Q: What does r2SCAN + T-matrix and Boltzmann transport give for K incorporated on the Si sublattice (KSi) in 4H-SiC (4H polytype, quasi-cubic Si site, q = +1, spin moment 2 μ_B, without phonon-carrier scattering, isotropic average) (remark: this method missed its lab check on dopants that give free carriers; the defect's scattering is probably a little low; leaves out scattering by the defect's spin or reorientation)?
A: The threshold defect concentration (lowering the lattice thermal conductivity at 300 K by 10%) is 1.7e+18 cm⁻³ and the threshold defect concentration (lowering the lattice thermal conductivity at 300 K by 50%) is 4.6e+19 cm⁻³.